When Zr3TiCu2 in P4mm is calculated with r2SCAN, the ΔEf is -0.1 eV/atom.
We ran r2SCAN on YMg2Ag in Cmcm and found that its ΔEf is -0.2 eV/atom.